{"compound": "HfZrO4", "space_group": "P21", "system": "F on O's site, site 2a at 0.43 0.14 0.37", "method": "HSE06", "emission bandwidth at 300 K for hole capture by a center of charge 0 [eV]": 0.62}